{"formula": "CrRu₂(010) surface", "sg": "Pnma", "case": "4.0 Å film", "xc": "DFT (PBEsol)", "surface energy σ [J m⁻²]": 2.88}